Computed values

r2SCAN run on Ba2ScO3 in Immm, +1.5% uniaxial strain along [001] finished: lowest optical phonon at the zone centre (negative if imaginary) = 82.41 cm⁻¹
HISS+SOC run on tetragonal Zr2CO in #123 finished: volume = 12.3 Å³/atom
HSE06 run on triclinic RuW in #2 finished: density of states within about 0.4 eV of the Fermi level = 0.551 states/eV per atom
PBEsol run on Mg3CdRh4Ge2 in Cm finished: density of states within about 0.4 eV of the Fermi level = 0.428 states/eV per atom, shear modulus (Hill average) = 44.90 GPa, Young's modulus (Hill average) = 119.0 GPa, highest zone-centre vibration of the computed cell = 324.0 cm⁻¹, Poisson's ratio (Hill average) = 0.325, longitudinal speed of sound in a polycrystal = 4.860 km/s